{"formula": "a shorted capacitor of wurtzite Al0.67Sc0.33N (0001) between Ru-ended RuAl(001) electrodes", "case": "8 cation planes thick, ordered alloy with zigzag chains of the rarer cation, CsCl-type RuAl strained to fit the film, abrupt single-domain model", "xc": "HSE06 band edges on the r2SCAN+rVV10 line-up", "remark": "this method missed its lab check; the electrode is strained by up to 5.5%", "conduction-band offset from the electrode Fermi level (P away from the interface) [eV]": 1.76, "φ_Bn at the interface where P points from the film into the electrode [eV]": 1.12, "hole barrier height for polarization directed away from the interface [eV]": 2.31, "p-type Schottky barrier with polarisation pointing towards the interface [eV]": 2.94}
{"formula": "MFM capacitor at V = 0 (film: Pca21 ZrO2 (111), both electrodes: Ti (0001))", "case": "6 cation planes thick, hcp Ti strained to fit the film, single domain, polarization counted from cubic fluorite", "xc": "TASK on r2SCAN+rVV10 geometries", "remark": "the same calculation in HSE06 missed its lab check; the electrode is strained by up to 7.4%; an electrode reconstructed; an interface reacted", "conduction-band offset from the electrode Fermi level (P away from the interface) [eV]": 1.14, "φ_Bn at the interface where P points from the film into the electrode [eV]": 1.25, "hole barrier height for polarization directed away from the interface [eV]": 3.93, "p-type Schottky barrier with polarisation pointing towards the interface [eV]": 3.83}